Q: What does r²SCAN+rVV10 give for a Sb-for-Ta substitution in Pt3S2Se8Ta2 (P-1) (1 in 4)?
A: The density of states within about 0.4 eV of the Fermi level is 0.196 states/eV per atom.

Q: What does DFT-PBEsol give for Al7Au16Ge (P4/mmm) (far pair)?
A: The density of states within about 0.4 eV of the Fermi level is 0.256 states/eV per atom and the interaction energy of the pair (negative for attraction) is 0.048 eV.